DFT results

## Hf$_3$ZrTaS$_6$Se$_4$ in Cm, monoclinic
vdW-DF-C09 results
electronic density of states near the Fermi level (within about 0.4 eV): 0.271 states/eV per atom

## Hf$_6$PdAs$_2$ in P31m, trigonal
DFT-LDA results
electronic density of states near the Fermi level (within about 0.4 eV): 0.645 states/eV per atom

## PtAgBi$_6$ in R$\bar{3}$, rhombohedral, Au incorporated on the Ag sublattice (Au$_{Ag}$), substitution level 1/4
HSE results
remark: doubtful
electronic density of states near the Fermi level (within about 0.4 eV): 0.389 states/eV per atom

## MgScZr in P4/nmm, tetragonal
GGA-PBEsol results
electronic density of states near the Fermi level (within about 0.4 eV): 0.949 states/eV per atom

## WPt$_4$Cu$_3$ in C2/m, monoclinic, neutral Cu-on-Pt antisite (Cu$_{Pt}$), simulation box of 32 atoms
r²SCAN+SOC results
electronic density of states near the Fermi level (within about 0.4 eV): 0.492 states/eV per atom

## PdNi$_2$S$_4$ in I4$_1$/amd, tetragonal, Co incorporated on the Ni sublattice (Co$_{Ni}$), substitution level 1/8
r²SCAN results
electronic density of states near the Fermi level (within about 0.4 eV): 0.468 states/eV per atom

## Hf$_3$Zr$_2$N$_5$ in Cm, monoclinic, neutral N vacancy (V$_{N}$) (site 3 of 5), simulation box of 30 atoms
r²SCAN results
electronic density of states near the Fermi level (within about 0.4 eV): 0.332 states/eV per atom

## Ag2InSnTe4 in I-42m, Ti substituting for Sn, 1 in 4
GGA-PBEsol results
electronic density of states near the Fermi level (within about 0.4 eV): 0.287 states/eV per atom
spin polarization near E$_F$: 15.39 %
net spin magnetisation per cell: 0.888 μB
highest spin moment of any atom: 0.688 μB

## ZrPt2S2Se4 in P3m1, As substituting for S (next to 3 Pt), 25% As
HSE06+D3(BJ) results
electronic density of states near the Fermi level (within about 0.4 eV): 0.160 states/eV per atom

## TiNbFe$_4$ in F$\bar{4}$3m, cubic, Os incorporated on the Fe sublattice (Os$_{Fe}$), substitution level 1/16
r²SCAN results
remark: doubtful
electronic density of states near the Fermi level (within about 0.4 eV): 0.931 states/eV per atom
spin polarization near E$_F$: 3.53 %
net spin magnetisation per cell: 28.63 μB
highest spin moment of any atom: 2.529 μB

## Ba$_2$CuO$_3$ in Immm, orthorhombic
SG4 results
electronic density of states near the Fermi level (within about 0.4 eV): 0.130 states/eV per atom

## δ-TiCu in P4/mmm
vdW-DF-cx results
electronic density of states near the Fermi level (within about 0.4 eV): 1.137 states/eV per atom
G$_H$: 25.20 GPa
VRH Young's modulus: 71.19 GPa
second-order elastic constant C$_{11}$: 135.4 GPa
second-order elastic constant C$_{12}$: 133.1 GPa
second-order elastic constant C$_{13}$: 127.8 GPa
experiment: TiCu (amorphous): Young's modulus 98.6 GPa

## NiRh$_3$Ag$_2$Cu$_6$ in I4mm, tetragonal
GGA-PBEsol results
electronic density of states near the Fermi level (within about 0.4 eV): 1.084 states/eV per atom
spin polarization near E$_F$: -11.36 %
highest spin moment of any atom: 0.323 μB
ΔH$_{mix}$ relative to Rh$_2$AgCu$_3$ (P4/mmm) and Ni$_2$AgCu$_3$ (P4/mmm): 3.312 meV atom⁻¹

## TaSn$_2$Se$_6$, atomically thin sheet
GGA-PBEsol results
electronic density of states near the Fermi level (within about 0.4 eV): 0.267 states/eV per atom

## TiPt$_8$ in I4/mmm, tetragonal, Li incorporated on the Pt sublattice (Li$_{Pt}$) (next to 11 Pt and 1 Ti), x_Li = 12.5%
optB88-vdW results
electronic density of states near the Fermi level (within about 0.4 eV): 0.703 states/eV per atom

## NbMoCoAl$_9$ in P312, trigonal, Ga incorporated on the Al sublattice (Ga$_{Al}$) (site 3 of 4), substitution level 1/27
r²SCAN results
electronic density of states near the Fermi level (within about 0.4 eV): 0.591 states/eV per atom

## NbMo$_3$S$_8$, atomically thin sheet
r²SCAN+rVV10 results
electronic density of states near the Fermi level (within about 0.4 eV): 0.306 states/eV per atom

## C15 Laves phase TaV$_2$, In incorporated on the vanadium sublattice (In$_{V}$), substitution level 1/16
GGA-PBEsol results
electronic density of states near the Fermi level (within about 0.4 eV): 0.961 states/eV per atom

## Ag$_4$Al$_3$ in P1, triclinic, neutral Ag vacancy (V$_{Ag}$) (site 4 of 4), simulation box of 28 atoms
r²SCAN results
electronic density of states near the Fermi level (within about 0.4 eV): 0.298 states/eV per atom

## monoclinic TaTe$_2$ in C2/m, monoclinic, Ti incorporated on the Ta sublattice (Ti$_{Ta}$) (site 1 of 2), substitution level 1/9
HSE06+D3(BJ) results
electronic density of states near the Fermi level (within about 0.4 eV): 0.324 states/eV per atom

## Y$_2$Pd$_2$In in P4/mbm, tetragonal, Ni incorporated on the Pd sublattice (Ni$_{Pd}$), substitution level 1/12
r²SCAN+rVV10 results
electronic density of states near the Fermi level (within about 0.4 eV): 0.546 states/eV per atom

## LaPtSn$_2$ in P2$_1$/m, monoclinic, K incorporated on the La sublattice (K$_{La}$) (15-fold site), substitution level 1/8
r²SCAN+SOC results
electronic density of states near the Fermi level (within about 0.4 eV): 0.357 states/eV per atom

## MnFeGe in P31m, Pb substituting for Ge (next to 6 Fe and 3 Mn), 1 in 9
r²SCAN results
electronic density of states near the Fermi level (within about 0.4 eV): 0.518 states/eV per atom
spin polarization near E$_F$: -52.75 %
highest spin moment of any atom: 3.463 μB

## CaIr$_2$Si in I4$_1$/amd, tetragonal, Pb incorporated on the Si sublattice (Pb$_{Si}$), substitution level 1/8
rev-vdW-DF2 results
electronic density of states near the Fermi level (within about 0.4 eV): 0.474 states/eV per atom